crystal; symmetry; method; ω_p [eV]; rms band velocity at the Fermi level [×10⁵ m/s]; ρ_0 × λ [×10⁻¹⁶ Ω m²]; minimum plasma frequency [eV]; ω_p,max [eV]; resistivity–mean free path product along the best axis [×10⁻¹⁶ Ω m²]
MoCr2Ga; P42/mmc, tetragonal; DFT-r2SCAN; 3.43; 3.51; 16.5; 2.66; 4.61; 10.2
Sr2Ca5Sn3N2; Cmmm, orthorhombic; DFT-r2SCAN; 1.33; 4.21; 137; 0.66; 1.73; 86.0
La8NTe3S3; R-3m, rhombohedral; r2SCAN+rVV10; 1.42; 2.57; 75.4; 0.93; 1.62; 62.4
CoPd12Au3; P4/mmm; DFT-r2SCAN; 5.30; 4.06; 9.25; 5.08; 5.41; 9.01